Simulation summary

Formula	Symmetry	System	Theory	Remark	E_form [eV atom⁻¹]
ordered Mg0.5Cd0.5Te	P-4m2	-	BLYP	doubtful: it includes the strain energy of another functional's geometry	-0.78
Cd3STeSe	Pmm2	periodic 2/2 multilayer	GGA-PBEsol	-	-0.50
cubic perovskite CdCsF3	-	-	GGA-PBEsol	-	-2.46
NbTaO4F2	P4/mmm	periodic 1/1 multilayer	SevenNet-l3i5 (machine-learned potential)	-	-2.76
PtBaAs	P6_3/mmc	-	GGA-PBEsol	doubtful: it includes the strain energy of another functional's geometry	-0.97
ZnCoRuGe	F-43m	-	SevenNet-l3i5 (machine-learned potential)	-	-0.14
Mg3Sn3S4Se2	P2/c	2 + 2 superlattice	GGA-PBE	-	-0.83
MgGeAsP	P-4	2 + 2 superlattice	GGA-PBEsol	-	-0.26